Simulation summary

Within r²SCAN+rVV10 with HSE06 band edges, the Zr_La defect in orthorhombic BaLaAuSeS2 (Cmcm) (optimal growth conditions for forming the defect) (remark: further charges may be stable) is found to have an E_form at the VBM (q = +1) of 0.11 eV, an E_form at the VBM (q = 0) of 1.87 eV and an E_form at the VBM (q = -1) of 4.55 eV. Mg vacancy in Mg2CdZnS4 (I-42m) (in the growth that favours it most) was studied in r²SCAN with HSE06 band edges, where its E_form at the VBM (q = -2) equals 5.66 eV.